First-principles data

Crystal, Space group, Method, me* (∥ ab) [mₑ]
trigonal RbUTaS₆ (rubidium uranium tantalum sulfide), P312, r2SCAN+rVV10, 45